Within r²SCAN+rVV10, Lu-doped monoclinic HfO$_2$ (P21/c) with Lu on 6.25% of cation sites and charge-compensating vacancies on 1.56% of O sites (clamped to the polar phase's (001) plane at 0% biaxial strain, in its own lowest orientation, one quasi-random Hf30Lu2O63 cell) is found to have a mean Bader charge of Lu of 2.19 e, a mean Bader charge of Hf of 2.72 e and a mean Bader charge of O of -1.36 e. Within r²SCAN+rVV10, polar orthorhombic ZrO$_2$ (space group 29) with cation-site Lu at 6.25% and compensating O vacancies on 1.56% of the O sublattice ((001) film at 0% biaxial strain, one quasi-random Zr30Lu2O63 cell) is found to have a mean Bader charge of Lu of 2.21 e, a mean Bader charge of Zr of 2.69 e and a mean Bader charge of O of -1.35 e.